First-principles data

cubic BN in F-43m, #216, slip by 1/6[11-2] on (111), glide set, εzz = −3% with z normal to the slip plane, energies as enthalpies at the resulting constant σzz
functional: PBEsol on r2SCAN geometries
remark: not checked against measurements
unstable stacking fault energy γ_usf with relaxation only normal to the slip plane: 3872 mJ/m²
generalized stacking fault energy (GSFE) at the end of the slip path, relaxed only normal to the fault plane: 311 mJ/m²

Cu + Sb system (two neutral atoms in free space), lowest state found, head-on (180° c.m. scattering), c.m. energies
functional: scalar-relativistic Hartree-Fock
remark: not checked against measurements
internuclear separation at closest approach for E = 1 eV: 2.065 angstrom
internuclear separation at closest approach for E = 3 eV: 1.890 angstrom
internuclear separation at closest approach for E = 10 eV: 1.632 angstrom
internuclear separation at closest approach for E = 30 eV: 1.377 angstrom
internuclear separation at closest approach for E = 100 eV: 1.106 angstrom
internuclear separation at closest approach for E = 300 eV: 0.875 angstrom

HCl-mediated In–O bond scission in the In2O3 model cluster InF2(H2O)-OIn(OH)2(H2O) in water, via initial addition of the incoming ligand to the metal, 1 M etchant as a preformed complex, 3 added explicit waters
functional: LC-ωPBE-D3(BJ)/SMD//B3LYP-D4
remark: this method missed its lab check; the metal has fewer neighbors than in many solids, so may react far more easily than its film; the metal may hold too few waters; ωB97M-V's barriers on metals are below measured ones; forms with a further bridge, which can be much lower, were left out
effective activation Gibbs energy at 25 °C (maximum rise above the lowest preceding minimum, reactants included): 49.8 kJ mol⁻¹
log₁₀(k_TST/s⁻¹) per bond (25 °C, [preassociated etchant] = 1 M): 4.1

intermediate of the Si(CH3)2(NH2)-NHSiH3 + F⁻ reaction (Si–N cleavage, aqueous, SiCN cluster model), 3 further explicit waters, etchant at 1 mol/L, associative path; at this point: adduct
functional: B3LYP-D4/C-PCM
silicon–nitrogen separation along the bond to the leaving group: 1.888 angstrom
new Si–F bond length: 1.944 angstrom
angle between the newly bound group and the leaving group at the reaction center: 173 degrees

OH-terminated amorphous SiO2 (4.1 OH nm⁻²), reacted AlMe2(OiPr) (split into C4H10AlO (on O) and CH3 (on Si)), areal coverage of 0.69 per square nanometer
functional: r2SCAN on r2SCAN+rVV10 geometries
remark: one small patch, and a learned potential made the glass; the surface is metastable, as it has a lower form; other products may be lower
vacuum-level shift upon adsorption (vs. the adsorbate-free surface): -0.44 eV

SiMe2(NMe2)2 adsorbed on bare RuO2(110), molecular adsorption, coverage 0.85 nm⁻²
functional: r2SCAN+rVV10
remark: the slab's magnetism is unchecked; the slab's magnetism is probably much exaggerated; at best metastable, as a reacted form is lower in r2SCAN+rVV10
net Bader charge of the adsorbate: 0.36 e
ΔΦ_ads: -1.52 eV
absolute value of the Hirshfeld magnetic moment on the adsorbate: 0.00 μB

an O vacancy near the interface of amorphous HfO2 on amorphous In2O3, 0.3 Å into the amorphous In2O3 from interface 2, at a site bonded to 2 Hf + 2 In
functional: DFT-HSE06
remark: one site in one model; one charge is only metastable; the defect moves or rebonds away from this site; not converged with the cell's size; a lower structure may be missing; this method missed its lab check; includes rebonding
configuration-coordinate difference ΔQ between the +2 and 0 charge states: 21.7 amu^½ Å

the aqueous cleavage of the Si-N bond of SiF3-N(SiH3)2 (a cluster model of silicon nitride) by NH2OH (by its O), 3 further explicit waters, etchant at 1 mol/L, associative path
functional: r2SCAN-D4/SMD//B3LYP-D4
remark: this method missed its lab check; the change with temperature is unreliable; ωB97M-V's Si-N barriers are far below those from measured etch rates
log₁₀(k_TST/s⁻¹) per bond (80 °C, [etchant] = 1 M): 4.1

A-La2O3, La-site Sb (Sb_La), most stable geometry for each charge state
functional: DFT-r2SCAN
remark: not checked against measurements
transition level (0/−2) above Ev: 3.35 eV
pressure coefficient of the (0/-2) transition level relative to the valence band maximum: 59 meV/GPa
pressure derivative of the (0/-2) level depth below the conduction-band minimum: -57 meV/GPa

(La, Al) co-substituted perovskite SrTiO3 (1 La on Sr sites and 1 Al on Ti sites per 4 formula units), most stable arrangement identified, cell fully relaxed at 0 GPa
functional: HSE06 on r2SCAN+rVV10 geometries
remark: not checked against measurements
relative energy ΔE referenced to 0.75 perovskite SrTiO3 and 0.25 perovskite LaAlO3: 43.8 meV per formula unit

gas-phase dissociative ionization e⁻ + GaMe(PH3) → GaMe⁺ + PH3 + 2 e⁻
functional: r2SCAN-D4//ωB97X-D3(BJ)
remark: not checked against measurements
thermochemical reaction threshold ΔE(0 K): 7.87 eV

gaseous SiClBr2I, name: dibromochloroiodosilane
functional: B2GP-PLYP-D3(BJ)//ωB97X-D3(BJ)
remark: not checked against measurements
vertical electron affinity: 0.14 eV
EA_adiab: 1.34 eV
vertical detachment energy (VDE) of the anion: 2.73 eV

wurtzite AlN with B on 16.7% of the cation sites, (0001) film at +1% biaxial strain, one quasi-random Al40B8N48 cell, lowest unconstrained path found for polarization reversal in 48 formula units
functional: DFT (LDA)
remark: not checked against measurements
ferroelectric switching energy barrier: 81.6 meV per formula unit

an isolated pair of neutral F atoms, lowest electronic state found, classical scattering by the repulsive part of the potential, by centre-of-mass energy
functional: scalar-relativistic CCSD(T)
remark: not checked against measurements
diffusion cross section at 100 eV: 1.42 Å²

Cl loss from SiCl2I2* to give SiClI2* and Cl* on the Si-terminated (210) facet of TiSi (axis convention b < c < a)
functional: rev-vdW-DF2
remark: this method missed its lab check; it probably has a faster way to split; no saddle was found on the path
maximum energy along the proposed reaction path, relative to the gas-phase reactant: -1.90 eV

reaction Ir(EtCp)(cod)* → Ir(cyclo[C(CHCH3)CHCHCHCH])(cod)* + H* on Ir(111) precovered with 7.4 O per nm², 1.61 nm² cell, cod: 1,5-cyclooctadiene
functional: r2SCAN+rVV10//rev-vdW-DF2
remark: the same calculation in rev-vdW-DF2 missed its lab check on clean surfaces' barriers; it binds differently on the clean surface
ΔETS relative to the clean surface (gas-phase reference for both): 0.90 eV

amorphous Si36F8O68 representing fluorosilicate glass (SiOF) with 7 at.% F, one NH3 molecule, in the limiting constriction of one cell, whose centre lies 2.26 Å from the nearest atom of the undistorted network, shortest contact 2.19 Å for H···O
functional: PBE0-D3(BJ) on r2SCAN+rVV10 geometries
remark: not checked against measurements; the glass is a bond-switching model; a lower path may be missing
percolation barrier for permeation through the glass, measured from the free gas: 0.28 eV
percolation barrier for diffusion through the glass, measured from the deepest site: 0.72 eV

aqueous cleavage of the Sn-O bond of Sn(CH3)(OH)2-OSn(OH)2CH3 (a cluster model of a tin-oxo resist) by HO2⁻ (keeping its O-O bond), 3 additional explicit water molecules, 1 M etchant, pathway in which the metal first binds the incoming group
functional: ωB97M-V/SMD//B3LYP-D4
remark: this method missed its lab check; the change with temperature is unreliable; rough, as its top isn't a saddle; the metal has fewer neighbors than in many solids, so may react far more easily than its film; the metal may hold too few waters; ωB97M-V's barriers on metals are below measured ones; forms with a further bridge, which can be much lower, were left out
effective activation Gibbs energy at 80 °C (maximum rise above the lowest preceding minimum, reactants included): 37.3 kJ mol⁻¹
log₁₀(k_TST/s⁻¹) per bond (80 °C, [etchant] = 1 M): 7.4

the reaction Al(acac)(CH3)* → Al(CH3)* + acac* on Ru(0001), acac: acetylacetonate
functional: r2SCAN+rVV10//rev-vdW-DF2
remark: the same calculation in rev-vdW-DF2 missed its lab check
Ea from the adsorbed reactant: 1.14 eV

an isolated pair of neutral I and Cs atoms, lowest electronic state found, spin-unrestricted
functional: scalar-relativistic MP2
remark: unlike r2SCAN's
twice the total spin projection (2S_z) at 0.8 Å: 6
twice the total spin projection (2S_z) at 1.6 Å: 0.00

reactant complex for gas-phase abstraction from RhCl(CO)2 by SiH3 to give Rh(CO)2 and SiH3Cl, multiplicity: doublet
functional: ωB97X-D3(BJ)
entropy relative to the separated reactants at 298 K and 1 bar: -139.8 J/(mol K)
rhodium–silicon interatomic distance for the additional bond joining the reactants: 2.31 angstrom
bond order (Mayer) of the additional Rh···Si bonding interaction between the reactants: 0.95
net charge of the first reactant fragment from Hirshfeld population analysis: 0.02 e
excess of spin-up over spin-down electrons on the first reactant's atoms: 0.95

aqueous reaction with reactants HF and GeHF2(GeH3) and products GeF3(GeH3) and H2, non-ionized species at 1 mol·L⁻¹ in pure water, solvent not modeled explicitly
functional: DLPNO-CCSD(T)/CBS//B3LYP-D4 plus ωB97M-V/SMD solvation
remark: checked against only a few measurements; the continuum hydrates HF too weakly
ΔG of reaction (25 °C): -41.8 kJ mol⁻¹

gas-phase DEA pathway of SiCl2(OH2) with SiCl2⁻ as the ionic fragment and H2O as the neutral fragment
functional: PBE0-D3(BJ)//ωB97X-D3(BJ)
remark: not checked against measurements
thermochemical reaction threshold ΔE(0 K): -0.81 eV

gas-phase dissociative electron attachment e⁻ + Zn(nBu) → Zn + nBu⁻
functional: B2GP-PLYP-D3(BJ)//ωB97X-D3(BJ)
remark: not checked against measurements
thermochemical reaction threshold ΔE(0 K): 0.57 eV

AlH(dmap) adsorbed on Cu(111), dmap: 1-dimethylamino-2-propoxide
functional: optB88-vdW//rev-vdW-DF2
remark: the same calculation in rev-vdW-DF2 missed its lab check
formation energy E_f with respect to solid aluminum and gaseous CH4, H2O, NH3 and H2: 1.79 eV

zinc-blende InP, interstitial Cr (Cr_i), optimal growth conditions for doping, Cr at -0.4 eV on a chemical-potential scale where the pure element is 0
functional: r2SCAN+rVV10 with HSE06 band edges
remark: a lower state may be missing; the defect may not keep this charge in a larger cell; an unsure finite-size correction; not checked against measurements
defect formation energy ΔHD,q (q = +3, EF = EV): 0.95 eV

tetragonal perovskite O3PbTi, interstitial Mg (Mg_i)
functional: DFT-r2SCAN
QTAIM charge of the Mg atom with the defect in the +2 charge state: 1.72 e

monoclinic (P21/c) ZrO2 with Y on 3.12% of the cation sites and F on 1.56% of the anion sites, stress-free, one quasi-random Zr31YO63F cell
functional: DFT-HSE06
mean strain-clamped static permittivity, electronic plus ionic: 19.1
smallest principal value of εr^S (static): 16.1
intermediate principal static dielectric constant (strain-clamped): 19.8
maximum principal value of the clamped static dielectric tensor (constant strain): 21.3

Hf(CH3NCH2)(N(CH3)2) adsorbed on Hf/N-terminated HfN(100)
functional: optB88-vdW//rev-vdW-DF2
remark: the same calculation in rev-vdW-DF2 missed its lab check; the program warned about an electronic state
E_f (vs. Hf(s), CH4(g), NH3(g), H2(g)): 1.35 eV

amorphous mixed oxide of indium, gallium and zinc in the atomic proportions 1:1:4, Zn atom (bonded to 4 O; 3.94 Å from the defect) at interstitial H (charge -1; as a hydroxyl; nearest metals Zn at 2.5 Å, Zn at 2.6 Å, In at 2.7 Å, In at 2.8 Å and Zn at 2.9 Å)
functional: DFT-r2SCAN
remark: not checked against measurements; a learned potential made the glass; it may ionize in a larger cell; metals trap two of the electrons, and in HSE06 such forms are almost never as stable as charge +1; without the cell's charged background, about 0.2 eV higher per unit of positive charge; with the core hole its sign may differ
initial-state Zn 1s core-level binding energy shift relative to the Zn average in the defect-free film: -0.01 eV
Zn 1s binding energy shift in the initial-state approximation, relative to the same atom without the defect: 0.04 eV

an O vacancy with added F near the interface of amorphous Al2O3 on amorphous InGaZnO4, 1.2 Å into the amorphous Al2O3 from interface 1
functional: HISS
remark: one site in one model; includes a wider rearrangement of the stack; a lower structure may be missing; not checked against measurements
energy of reaction for passivation, atoms referenced to F2 molecules, Fermi energy at midgap of a-InGaZnO4 (negative = exothermic): -2.65 eV
ΔE_pass for HF → passivated defect + 1/2 H2, EF at midgap of a-InGaZnO4 (negative = exothermic): 0.39 eV

Mo(C6H6)2 adsorbate on a hydroxylated monoclinic HfO2(-111) surface with terminal and bridging OH coverages of 2.3 and 2.3 per nm², respectively, molecular adsorption, coverage 0.76 nm⁻²
functional: RPBE-D3//r2SCAN+rVV10
remark: not checked against measurements
adsorption energy (negative if bound): -0.71 eV